{"compound": "Fe2Ni", "space_group": "Fm-3m", "method": "PBEsol", "mean atomic volume [Å³/atom]": 13}
{"compound": "tetragonal Y2ScInN4", "space_group": "I4/mmm, #139", "system": "+1% biaxial strain parallel to (110)", "method": "PBE", "mean atomic volume [Å³/atom]": 14}